r2SCAN gives the (100) surface of CaMg2Rh (Pnma) (ending in 2 Mg over Rh) an outer atoms move out from slab middle (Mg) of -0.01 Å.

r2SCAN predicts that the (001) surface of Cu2HgIn2S5 (Cm) (ending in half a plane of Cu over S) has a work function of 5.21 eV.

r2SCAN with HSE06 band edges predicts that a F self-interstitial in monoclinic ZrF4 (P2_1/c, no. 14) has a unpaired electrons (charge +1) of 0.00, a unpaired electrons (charge 0) of 1 and a unpaired electrons (charge -1) of 0.00.

r2SCAN with HSE06 band edges predicts that a vacant Ga site in cubic ordered Ga0.25Al0.75As (P-43m, no. 215) has a zero phonon line (hole capture at charge -2) of 0.95 eV, a relaxation energy (hole capture at charge -2) of 0.15 eV, a mean phonon energy (hole capture at charge -2) of 22 meV, a lower bound on the Huang Rhys factor (hole capture at charge -2) of 6.8, a classical barrier to nonradiative capture (hole capture at charge -2) of 1.09 eV and an emission peak if radiative (hole capture at charge -2) of 0.81 eV.

HSE06 gives the orthorhombic Ca3VN3 (110) surface (Cmcm, no. 63) (top layer Ca, then N and Ca, from the bulk band edges) an ionization energy of 2.57 eV.

r2SCAN with HSE06 band edges predicts that F on O's site in Ba2SrWO6 (C2/m) (site 4i at 0.28 0 0.21) (remark: further charges may be stable) has an emission width at 300 K (hole capture at charge 0) of 0.68 eV.

HSE06 gives the rhombohedral Al7S10 (11-20) surface (R32, no. 155) (top layer S, then 2 S, from the bulk band edges) an electron affinity of 2.99 eV.

HSE06 gives a random alloy of MoTe1.933O0.067 (P63/mmc) a theoretical band gap with spin-orbit coupling of 1.20 eV, a theoretical least direct gap of 1.42 eV and a theoretical gap bowing of 0.86 eV.